Calculations on Cu2CdSn (space group P-6m2) (-1.2% biaxial strain in the (11-20) plane) with DFT-PBEsol (remark: doubtful) yield an energy relative to the unstrained structure of 1.156 meV per atom. With rigid-ion Morse (force field), we obtain for O2Zr (space group Pca2_1, orthorhombic) ((100) biaxial strain, ε = +2%) an energy relative to the unstrained structure of 14.80 meV per atom and a mean in-plane stress (negative in compression) of 10.15 GPa. Calculations on Hf2Pd (space group I4/mmm, tetragonal) (in the Hf2Au lattice) with PBE+SOC yield an electronic DOS in a window of about ±0.2 eV centered on the Fermi energy of 0.785 states/eV per atom and an average band velocity magnitude at EF of 3.732 10⁵ m/s. Calculations on a 2D form of Br6SnZn with LDA+U yield an ionization potential of 7.17 eV. Calculations on NbMo3S7Se (space group P3m1) with PBE+D3(BJ) yield a crystallographic density Dx of 5.302 g/cm^3, an average nearest-neighbour interatomic distance of 2.426 Å, a cell parameter a of 3.202 Å, a cell length c of 24.13 Å and an average nearest-neighbor distance at the 6-coordinate Nb site of 2.444 Å. Measurements on unstrained Al4C3 (D71, R-3m) find a density of 2.95 g/cm³. Measurements on unstrained Al4C3 (D7_1 type, R-3m) find a = 3.33, c = 24.98 Å. Calculations on rhombohedral Al4C3 ((0001) biaxial strain, ε = -1.5%) with DFT-PBEsol yield a cell parameter a of 3.289 Å, a cell length c of 25.10 Å, a crystallographic density Dx of 3.051 g/cm^3, an average nearest-neighbour interatomic distance of 1.955 Å, a shortest Al–neighbor distance in the first coordination shell of 1.920 Å and a maximum distance from Al to its first-shell neighbors of 2.184 Å. Experiment gives unstrained OZn (wurtzite, P63mc) a hole mass of 0.59 m_e (single value). With DFT-PBE, we obtain for OZn (space group R-3m, rhombohedral) (in the NiO lattice) (remark: doubtful) a hole eff. mass (directional harmonic avg.) of 0.749 mₑ. With EAM (force field), we obtain for CoFe (space group Cmmm, orthorhombic) a relative energy E_rel vs. the CuPt-type polymorph of -38.13 meV per atom. Calculations on Ni2PdPtSi4 (space group Pm, monoclinic) with RPBE yield a mean atomic volume of 14.1 A^3/atom. Calculations on a 2D form of S2Sn (under an in-plane biaxial strain of +3%) with PBE0@PBE yield a computed band gap of 3.22 eV. With DFT-PBE, we obtain for As3Ga4Sb (space group P-43m, cubic) (in the In4SbAs3 lattice) (remark: doubtful) a polycrystalline shear modulus in the Voigt-Reuss-Hill approximation of 22.20 GPa, a Young's modulus E in the Hill approximation of 45.61 GPa, an elastic stiffness coefficient c11 of 40.94 GPa, an elastic stiffness coefficient c12 of 3.66 GPa, an elastic stiffness coefficient c44 of 24.94 GPa and a Poisson's ratio (Hill) of 0.027. With SCAN, we obtain for a 2D form of PtSe4Sn (in the SnPtS4 lattice) (remark: doubtful) an effective mass of electrons of 0.78 mₑ.